First-principles data

At the r2SCAN meta-GGA level, defect chalcopyrite HgAl2S4 shows an electron mass m* in the basal (ab) plane of 0.25 m_e and an electron effective mass m_e* along the c direction of 0.43 m_e.
According to r2SCAN meta-GGA, Na2BaTi2Si4O14 [Ima2, orthorhombic] has an a-axis electron effective mass of 8.2 m_e and an electron effective mass along the b axis of 25 m_e.
At the r2SCAN+rVV10 level, C8H7Cl2N3S [P-1] shows a m_e* (10° from [10−1]) of 2.8 m_e, a m_e* (18° from [111]) of 2.9 m_e and a conduction-band effective mass at 15° to the b direction of 6.5 m_e.
According to r2SCAN meta-GGA, FrRb(O2)2 [C2/m] has a m_e* (4° from [10−1]) of 1.8 m_e, an electron effective mass along the b axis of 3.0 m_e and a m_e* (5° from [101]) of 4.8 m_e.
According to r2SCAN meta-GGA, SrIn2S4 (strontium indium sulfide) [Cmcm, orthorhombic] has an electron effective mass m_e* along the c direction of 0.19 m_e, an a-axis electron effective mass of 0.35 m_e and an electron effective mass along the b axis of 1.6 m_e.
At the r2SCAN meta-GGA level, Sr3ZnTc2O9 [P-3m1, trigonal] shows an electron mass m* in the basal (ab) plane of 2.0 m_e and an electron effective mass m_e* along the c direction of 1.2 m_e.
According to r2SCAN meta-GGA, CaAg2PdF6 [C2/m] has an electron effective mass along the b axis of 6.2 m_e and a m_e* at 5° from the ab-plane normal of 25 m_e.
According to r2SCAN meta-GGA, HfNF [R-3m, rhombohedral] has an electron mass m* in the basal (ab) plane of 0.64 m_e.